{"formula": "oxygen interstitial close to the amorphous Al2O3/amorphous InGa3Zn2O8 interface", "case": "1.2 Å into the amorphous Al2O3 from interface 2, bonded to 1 Ga + 1 O + 1 Zn at charge +2, bonded to 2 Al + 1 Zn at charge -2", "xc": "TASK", "remark": "one site in one model; one charge is only metastable; the glass itself may hold the carrier; not converged with the cell's size; its depth differs with its charge; the same calculation in HSE06 missed its lab check", "thermodynamic charge-state transition energy (+1/0) measured from the valence band top of amorphous InGa3Zn2O8 [eV]": -0.29}
{"formula": "O-vacancy complex with 2 N in place of 2 neighboring O, near the interface between amorphous HfO2 and the amorphous InGa3Zn2O8 beneath it", "case": "0.7 Å into the amorphous InGa3Zn2O8 from interface 1", "xc": "HISS", "remark": "one site in one model; a metastable level in HSE06; the glass itself may hold the carrier; the same calculation in HSE06 missed its lab check", "thermodynamic charge-state transition energy (-1/-2) measured from the valence band top of amorphous InGa3Zn2O8 [eV]": 3.42}